Calculated properties

Q: What does BEEF-vdW give for Ti4FeCo3 [I4/mmm] (I4/mmm order with 42% unlike pairs) (remark: doubtful: it includes the strain energy of another functional's geometry)?
A: The formation energy is -0.37 eV per atom.